Calculated properties

According to r2SCAN meta-GGA, Pd3 Pt3 Ti2 [P63/mmc] has an energy of formation of -0.83 eV per atom.

At the r2SCAN meta-GGA level, zirconia [Pbcm] shows an energy of formation of -3.68 eV per atom. In experiments on ZrO2 (monoclinic, P21/c), the formation enthalpy is -263.1 kcal/mol (298 K).